reaction AlF(NH2)2(g) → AlF(NH2)(g) + NH2(g)
functional: B2GP-PLYP-D3(BJ)//ωB97X-D3(BJ)
remark: not checked against measurements
dissociation energy at 0 K: 4.56 eV

dissociation of SbI2 into SbI and I in the gas phase
functional: CCSD(T)//ωB97X-D3(BJ)
remark: not checked against measurements
dissociation energy at 0 K: 1.92 eV

the gas-phase dissociation PO2H → PO2 + H
functional: B2GP-PLYP-D3(BJ)//ωB97X-D3(BJ)
remark: not checked against measurements
dissociation energy at 0 K: 3.34 eV

dissociation of LaOF into LaO and F in the gas phase
functional: r²SCAN-D4//ωB97X-D3(BJ)
remark: not checked against measurements
dissociation energy at 0 K: 6.20 eV

gas-phase dissociation Si(OMe)2(OEt) → Si(OMe)2 + OEt
functional: PBE0-D3(BJ)//ωB97X-D3(BJ)
remark: not checked against measurements; a structure keeps a stray imaginary mode
dissociation energy at 0 K: 2.74 eV

gas-phase dissociation FeCp → Fe + Cp
functional: CCSD(T)//ωB97X-D3(BJ)
remark: not checked against measurements; a ground state's spin is unsure
dissociation energy at 0 K: 2.72 eV

dissociation of CoH2F into CoHF and H in the gas phase
functional: r²SCAN-D4//ωB97X-D3(BJ)
remark: not checked against measurements; a ground state's spin is unsure; a species has a lower, rearranged form
dissociation energy at 0 K: 1.10 eV

dissociation of CFBr2I into CFBrI and Br in the gas phase
functional: B2GP-PLYP-D3(BJ)//ωB97X-D3(BJ)
remark: not checked against measurements
dissociation energy at 0 K: 2.44 eV

dissociation of AlFCl2 into AlFCl and Cl in the gas phase
functional: PBE0-D3(BJ)//ωB97X-D3(BJ)
remark: not checked against measurements
dissociation energy at 0 K: 4.83 eV

gas-phase dissociation GaMe2(PH3) → GaMe2 + PH3
functional: ωB97M-V//ωB97X-D3(BJ)
remark: not checked against measurements
dissociation energy at 0 K: 0.21 eV

the gas-phase dissociation PtOBr2 → PtBr2 + O
functional: ωB97M-V//ωB97X-D3(BJ)
remark: not checked against measurements; a ground state's spin is unsure
dissociation energy at 0 K: 2.39 eV

the gas-phase dissociation Al(NEt2)2 → Al(NEt2) + NEt2
functional: B2GP-PLYP-D3(BJ)//ωB97X-D3(BJ)
remark: not checked against measurements
dissociation energy at 0 K: 1.99 eV

dissociation of SiO(OH)2 into Si(OH)2 and O in the gas phase
functional: ωB97M-V//ωB97X-D3(BJ)
remark: not checked against measurements
dissociation energy at 0 K: 5.62 eV

the gas-phase dissociation Ir(hfac)(cod) → Ir(cod) + hfac, cod: 1,5-cyclooctadiene, hfac: hexafluoroacetylacetonato
functional: r²SCAN-D4//ωB97X-D3(BJ)
remark: not checked against measurements
dissociation energy at 0 K: 5.49 eV

the gas-phase dissociation GaMe(O2CH) → Ga(O2CH) + CH3
functional: CCSD(T)//ωB97X-D3(BJ)
remark: not checked against measurements
dissociation energy at 0 K: 1.03 eV

dissociation of TaO2H into TaO2 and H in the gas phase
functional: r²SCAN-D4//ωB97X-D3(BJ)
remark: not checked against measurements
dissociation energy at 0 K: 2.94 eV

the gas-phase dissociation MoCl2(OH) → MoCl(OH) + Cl
functional: CCSD(T)//ωB97X-D3(BJ)
remark: not checked against measurements
dissociation energy at 0 K: 4.12 eV

gas-phase dissociation RhMe2 → RhMe + CH3
functional: ωB97M-V//ωB97X-D3(BJ)
remark: not checked against measurements; a ground state's spin is unsure
dissociation energy at 0 K: 2.32 eV

gas-phase dissociation Mo(MeCp)2 → Mo(MeCp) + MeCp
functional: r²SCAN-D4//ωB97X-D3(BJ)
remark: not checked against measurements
dissociation energy at 0 K: 5.15 eV

the gas-phase dissociation Ti(OiPr) → Ti + OiPr
functional: CCSD(T)//ωB97X-D3(BJ)
remark: not checked against measurements; a ground state's spin is unsure
dissociation energy at 0 K: 4.00 eV

gas-phase dissociation Ir(dmae)2 → Ir(dmae) + dmae, dmae: 2-dimethylaminoethoxo
functional: PBE0-D3(BJ)//ωB97X-D3(BJ)
remark: not checked against measurements
dissociation energy at 0 K: 5.59 eV

reaction Ir(C2H4)(CO)(g) → Ir(CO)(g) + C2H4(g)
functional: CCSD(T)//ωB97X-D3(BJ)
remark: not checked against measurements
dissociation energy at 0 K: 1.59 eV

gas-phase dissociation ZnEtF → ZnF + C2H5
functional: PBE0-D3(BJ)//ωB97X-D3(BJ)
remark: not checked against measurements
dissociation energy at 0 K: 2.88 eV

gas-phase dissociation SiH(NMe2)2 → SiH(NMe2) + NMe2
functional: B2GP-PLYP-D3(BJ)//ωB97X-D3(BJ)
remark: not checked against measurements
dissociation energy at 0 K: 2.23 eV